- (0001) face of 4H-SiC with one fluorine atom bonded to every surface silicon atom, etch step (*C)3SiF + HF(g) → (*C)2SiF2 + *CH (HF breaking the Si-C back bond), simulation cell of 0.98 nm²: HSE06-D3(BJ)//r²SCAN+rVV10 with a ωB97M-V cluster correction (remark: r2SCAN+rVV10 missed its lab check on barriers; on the hexagonally stacked one of this polytype's two terraces) reaction barrier measured from the adsorbed initial state 2.74 eV, ΔETS vs. isolated reactants 2.67 eV, reverse activation barrier 1.41 eV
- bare Cu(111) surface, reaction Hf(OiPr)4 → Hf(OiPr)3* + OiPr* (Hf(OiPr)4 = tetraisopropoxohafnium), A = 1.48 nm² per cell: optB88-vdW//r²SCAN+rVV10 (remark: r2SCAN+rVV10 missed its lab check on barriers) energy barrier with respect to the adsorbed state 0.59 eV, saddle-point energy relative to the isolated reactants -1.11 eV
- H-Si(110) surface with each top Si atom singly terminated, etch step (*Si)(*SiH)2SiH + HF(g) + NH3(g) → (*Si)(*SiH)2SiF + H2(g) + NH3(g) (HF replacing H, with NH3 as the proton's relay), simulation cell of 1.25 nm²: HSE06-D3(BJ)//r²SCAN+rVV10 with a ωB97M-V cluster correction (remark: r2SCAN+rVV10 missed its lab check on barriers) reaction barrier measured from the adsorbed initial state 1.05 eV, ΔETS vs. isolated reactants 0.24 eV, transition-state energy relative to the adsorbed products 1.42 eV
- native copper oxide modeled as Cu2O(100) with 5.6 bridging OH nm⁻², reaction O-H* + Ru(C6H6)(chd) → O-Ru(C6H6)(chd·H)* (Ru(C6H6)(chd) = (benzene)(1,3-cyclohexadiene)ruthenium), A = 1.43 nm² per cell: rev-vdW-DF2//r²SCAN+rVV10 (remark: r2SCAN+rVV10 missed its lab check on barriers; a lower path may exist) energy barrier with respect to the adsorbed state 1.33 eV, saddle-point energy relative to the isolated reactants 0.59 eV
- clean Si(001)-2×1, reaction 2 As (top layer) → As2(g) + a dimer vacancy (desorption of a group V dimer) at the two atoms of one dimer (bare As and bare As), 2.36 nm² cell: RPBE//r²SCAN+rVV10 (remark: not checked against measurements; its electronic state is in doubt; no saddle was found) energy barrier 4.25 eV
- bare (0001) face of low quartz (SiO2) terminated by siloxane groups, reaction H2S → SH* + H* (dissociative adsorption), in-plane supercell area of 1.44 nm²: HSE06-D3(BJ)//r²SCAN+rVV10 with a ωB97M-V cluster correction (remark: r2SCAN+rVV10 missed its lab check on barriers; may be largely strain; the products lie above the transition state; the saddle covers only part of the step; the saddle may be that of another motion) ΔE‡ relative to the adsorbed reactants 2.30 eV, ΔETS (vs. separated reactants) 2.10 eV
- otherwise clean Si(001)-2×1 with one Ge atom in the nearest like top site not bonded to the site, reaction SiH3* → SiH2* + H* (decomposition of an adsorbed fragment; the group's H moves to a surface Si atom that is three or more bonds from its site, and its Si atom bonds to a surface Ge atom that is two bonds from its site) at the two atoms of one dimer (Si-SiH3 and Si-H), A = 2.36 nm² per surface cell: r²SCAN+rVV10 (remark: this method missed its lab check on barriers; a spin crossing wasn't calculated; a structure isn't fully relaxed) energy barrier 0.88 eV, barrier for the reverse reaction 1.32 eV
- bare TiN(100), reaction Si(nBu)(OH)3 → Si(nBu)(OH)2* + OH* (Si(nBu)(OH)3 = butyltrihydroxysilane), 1.16 nm² cell: optB88-vdW//r²SCAN+rVV10 (remark: r2SCAN+rVV10 missed its lab check on barriers) energy barrier with respect to the adsorbed state 0.68 eV, saddle-point energy relative to the isolated reactants -1.24 eV